Calculated properties

* MnFeGa in P63/mmc, double counting: fixed, kelvin: 600: r2SCAN+DMFT at 600 K with a fixed double counting, paramagnetic DMFT-calculated electronic gap of the paramagnet 0.0 eV, DMFT long-time local moment along one axis in the paramagnetic state, maximum over sites 3.14 μB, maximum instantaneous local moment along a single axis (DMFT) 3.40 μB